| crystal | space group | functional | avg. distance from Mo to its 14 NNs [Å] |
|---|---|---|---|
| W2CrMo3 | Amm2 | DFT (r2SCAN) | 2.875 |